{"compound": "H interstitial in amorphous InGaZnO4", "system": "q = -1, O–H group with O–Zn = 1.94, 1.95 Å, O–In = 2.56 Å, H···O = 1.76 Å to the next O", "method": "r²SCAN", "remark": "a learned potential made the glass; this method's wavenumbers just missed their lab check", "O-H stretching frequency in the harmonic approximation [cm^-1]": 3128, "O–H bond length [angstrom]": 0.995, "QTAIM charge of H [e]": 0.61}